Calculated properties

At the HSE level, Cr1 N4 Nb1 V2 in Cmmm (remark: doubtful) shows a magnetic moment of 0.11 μB per atom.
According to GGA-PBEsol, Cl6 Co1 Sn1 in R-3 has a formation energy of -0.77 eV per atom.
At the r2SCAN+rVV10 level, MnIrO4 in P2/m (+1% biaxial strain in the (100) plane) (remark: doubtful) shows a magnetic moment of 0.33 μB per atom.
At the PBEsol+U level, lead metasilicate in Amm2 shows an electron effective mass of 0.22 electron masses.
At the GW (G0W0@r2SCAN) level, Ba4 Bi1 I5 in Immm ([010]–[001] shear strain: +3.38%) shows a calculated band gap of 2.47 eV.
At the optB86b-vdW level, Ni1 Pt2 Si3 in R3m (remark: doubtful: it includes the strain energy of another functional's geometry) shows a formation energy of -0.41 eV per atom.
According to optB88-vdW, La3Se2S in Immm has a density of states within about 0.2 eV of the Fermi level of 0.622 states/eV per atom.
At the HSE level, Fe1 Lu4 Zn3 in P4/mmm shows a formation energy of -0.15 eV per atom.